First-principles data

r²SCAN run on triclinic Al1 Ga1 Os3 Si3 (P1̄) finished: ΔHf = -0.45 eV per atom
r2SCAN+rVV10 run on PdPtP4 (P21/c) finished: ΔHf = -0.62 eV per atom
r2SCAN+rVV10 run on RbInBr2 (Pnma) finished: ΔHf = -1.35 eV per atom
r²SCAN run on triclinic Dy4 Mg2 O12 Si1 Zr1 (P1̄) finished: ΔHf = -3.54 eV per atom
r²SCAN run on monoclinic Al1 O4 Rb5 (P2₁/c) finished: ΔHf = -1.79 eV per atom
r²SCAN run on Fe2MnSi (Fm-3m) finished: ΔHf = -0.18 eV per atom
vdW-DF-cx run on trigonal Se2 Te1 (P3̄m1) finished: ΔHf = -0.03 eV per atom
r2SCAN+rVV10 run on rhombohedral Bi1 Mg1 Sb2 (R3̄m) finished: ΔHf = -0.07 eV per atom
PBEsol run on tetragonal O6 Pb1 Sr1 W1 Zn1 (I4̄) finished: ΔHf = -2.10 eV per atom
r²SCAN run on tetragonal Co3 Sn2 V2 (I4/mmm) finished: ΔHf = 0.02 eV per atom
r²SCAN run on alpha-Ga₄GeO₈ (C2/m) finished: ΔHf = -2.02 eV per atom
r2SCAN+U run on K3Ni2SbO6 (C2/m) finished: ΔHf = -1.61 eV per atom
r²SCAN run on hexagonal B8 Ti3 Y1 (P6/mmm) finished: ΔHf = -0.98 eV per atom
r2SCAN+U run on rhombohedral Mn1 O6 Pb2 Te1 (R3) finished: ΔHf = -1.50 eV per atom
r²SCAN run on monoclinic Fe1 Na1 S2 (C2/c) finished: ΔHf = -0.91 eV per atom
r²SCAN run on cubic Hf2 Ni1 S4 (Fd3̄m) finished: ΔHf = -1.49 eV per atom